Simulation summary

Formula & Symmetry & System & Functional & Result \\
\hline
tungsten sulfide WS3 & Pm-3m, No. 221 & - & PET-MAD-S 1.6 (machine-learned potential) & G_VRH 32.47 GPa; isotropic Young's modulus in the Voigt–Reuss–Hill (VRH) scheme 89.37 GPa; elastic stiffness constant C11 242.2 GPa; elastic stiffness constant C12 59.38 GPa; elastic stiffness constant C44 13.39 GPa \\
intermetallic K4Pd3AuPb4 & C222, No. 21 & - & PBE & DOS within ~0.4 eV of E_F 0.368 states/eV per atom \\
wurtzite SnC & P6_3mc, No. 186 & +1.5% biaxial strain in the (0001) plane, other dimensions held & PET-MAD-S 1.6 (machine-learned potential) & elastic strain energy 7.689 meV per atom; average in-plane normal stress (+ tensile, − compressive) 4.937 GPa \\
rock-salt PbSe & Fm-3m & -2% biaxial strain in the (111) plane & PBE & wavenumber of the lowest-lying optical phonon at the Brillouin zone centre (negative if imaginary) 26.47 cm⁻¹ \\